First-principles data

- cubic CaF2, Se_F: DD-RSH-CAM r_min(Se–F), charge state q = +5 1.72 Å, Δr(Se) from the lattice site, q = +5 2.03 Å, r_min(Se–F), charge state q = +3 1.89 Å, Δr(Se) from the lattice site, q = +3 1.82 Å, r_min(Se–F), charge state q = +1 2.04 Å, Δr(Se) from the lattice site, q = +1 0.04 Å